First-principles data

Within DFT-r2SCAN, PdNi2Sc4 (space group #166) is found to have a local magnetic moment on Ni of 0.12 μ_B.
SrRbSbCl6 (space group #149) was studied in r2SCAN shifted to the HSE06 gap with spin–orbit coupling, where its n(0) equals 1.79, its ε_inf equals 3.20, its n(589 nm) equals 1.85, its long-wavelength refractive-index anisotropy equals 0.022, its birefringence at a wavelength of 589 nm equals 0.026 and its Abbe number equals 18.